Within r²SCAN, CaInAlS₄ (Cmcm, #63) is found to have a principal component of the electric field gradient at the calcium site of 1.18 ×10²¹ V/m², a Ca quadrupolar asymmetry parameter η_Q of 0.98, an absolute value of the nuclear quadrupole coupling constant of calcium of 1.17 MHz, a frequency of the uppermost Ca NQR line of 0.224 MHz, a principal component of the electric field gradient at the indium site of 7.93 ×10²¹ V/m² and an In quadrupolar asymmetry parameter η_Q of 0.63.
Within r2SCAN+rVV10, C₁₂H₁₅IO₆ (P2₁, #4) is found to have an average net Bader charge per C atom of 0.31 e, an average net Bader charge per H atom of 0.21 e, an average net Bader charge per O atom of -1.17 e and an average net Bader charge per I atom of 0.16 e.
Within r²SCAN, Pd₆GeSi₂ (P6̄2m, #189) (remark: metallic, and in good metals electrons carry most of the heat) is found to have a κ_e at 300 K (Wiedemann–Franz, PBEsol) of 32 W/(m K), a Pugh ratio (K/G) of 4.27, a longitudinal sound velocity of 4.92 km s⁻¹, a transverse sound velocity of 2.08 km s⁻¹, a Debye velocity of 2.35 km s⁻¹, a θ_D of 287 K and a minimum lattice thermal conductivity of 0.85 W/(m K).
Within r2SCAN+rVV10, C₉H₁₂N₂O₄ (P2₁, #4) is found to have an electron effective mass of 5.10 m₀.
FeInO (P4/mmm, #123) was studied in r2SCAN+rVV10, where its L* equals 86, its CIELAB red-green coordinate a* equals -1, its b* coordinate in CIELAB colour space equals 7 and its C* equals 7.
Na₂Al₂O(BO₃)₂ (P3̄1c, #163) was studied in r²SCAN, where its m*_DOS (electrons) equals 0.53 m₀, its 300 K effective density of conduction-band states N_C equals 9.7e+18 cm⁻³, its ΔE to next CB equals 0.56 eV, its effective mass of a hole (m*_h) equals 8.9 m₀, its valence-band density-of-states effective mass equals 13 m₀ and its N_V (300 K) equals 1.2e+21 cm⁻³.
C₈H₈BrNO (P1̄, #2) was studied in r2SCAN+rVV10, where its m*_DOS (electrons) equals 8.5 m₀, its 300 K effective density of conduction-band states N_C equals 6.2e+20 cm⁻³, its ΔE to next CB equals 0.00 eV, its effective mass of a hole (m*_h) equals 24 m₀, its valence-band density-of-states effective mass equals 12 m₀ and its N_V (300 K) equals 1e+21 cm⁻³.
V₃Ni₅ (Cmmm, #65) was studied in r²SCAN, where its plasma energy equals 2.23 eV, its root mean square (RMS) electron velocity on the Fermi surface equals 1.64 ×10⁵ m/s, its figure of merit ρ_0λ equals 18.5 ×10⁻¹⁶ Ω m², its ħω_p,min equals 1.88 eV, its largest intraband plasma frequency equals 2.41 eV and its ρλ product along the best axis equals 16.4 ×10⁻¹⁶ Ω m².
C₂₆H₁₀N₄S₄ (P1̄, #2) was studied in r2SCAN+rVV10, where its energy above the convex hull equals 326 meV per atom, its cohesive energy (E_coh) equals 5.60 eV/atom and its density ρ equals 1.66 g/cm³.
Within r2SCAN shifted to the HSE06 gap, K4Cu3(HAsO4)2(AsO4)2 (P21/c) is found to have a long-wavelength index of refraction of 1.69, an ion-clamped dielectric constant of 2.85, a real refractive index (589 nm) of 1.71, a birefringence in the long-wavelength limit of 0.042, a birefringence at a wavelength of 589 nm of 0.049 and a V_d of 34.
MoSAt (F4̄3m, #216) was studied in r2SCAN+rVV10, where its formation energy equals -0.6 eV/atom.
Within r²SCAN, Zr₂TiNiPd₃As₄ (Pm, #6) is found to have a Zr 4d electron count per atom (filled states) of 3.1, a band center ε_4d − E_F of occupied Zr states of -3.00 eV, a Ti 3d electron count per atom (filled states) of 2.9, a band center ε_3d − E_F of occupied Ti states of -2.25 eV, a Ni 3d electron count per atom (filled states) of 8.9 and a band center ε_3d − E_F of occupied Ni states of -2.11 eV.
ZnInF₃ (Cmcm, #63) was studied in r2SCAN+rVV10, where its F 2p electron count per atom (filled states) equals 5.7 and its normalized first moment of the occupied F 2p projected density of states about the VBM equals -5.83 eV.
Within r²SCAN, Na₅WO₆ (C2/m, #12) is found to have a principal component of the electric field gradient at the tungsten site of 3.08 ×10²¹ V/m² and a W quadrupolar asymmetry parameter η_Q of 0.38.
Within r²SCAN, Zr₆RuN (P1̄, #2) is found to have an average volume of zirconium atoms by Bader partitioning of 18.8 Å3, an average volume of ruthenium atoms by Bader partitioning of 30.2 Å3 and an average volume of nitrogen atoms by Bader partitioning of 12.0 Å3.
DyPaS₄ (P2/m, #10) was studied in r2SCAN+rVV10, where its effective electron mass in the b direction equals 3.0 m₀, its effective mass m_n* for electrons 8° away from the c axis equals 4.2 m₀ and its effective electron mass at 8° to the a* axis equals 9.6 m₀.